First-principles data

DFT-r2SCAN gives Al₃C₃Mn₄Mo₂ [C2/c, #15] a mean Bader charge (Mo) of 0.63 e, a mean Bader charge (Mn) of 0.36 e, a mean Bader charge (Al) of 0.51 e and a mean Bader charge (C) of -1.41 e.
DFT-r2SCAN predicts that Ag₂B₃Ir₄ [Amm2, #38] has a mean Bader charge (Ir) of -0.27 e, a mean Bader charge (Ag) of 0.11 e and a mean Bader charge (B) of 0.28 e.
DFT-r2SCAN gives Sc4Au5In [P4/mmm] a mean Bader charge (Sc) of 1.67 e, a mean Bader charge (Au) of -1.42 e and a mean Bader charge (In) of 0.46 e.
r2SCAN+rVV10 gives SbPS₄ (antimony thiophosphate) [P2₁/m, #11] a mean Bader charge (Sb) of 1.32 e, a mean Bader charge (P) of 1.61 e and a mean Bader charge (S) of -0.73 e.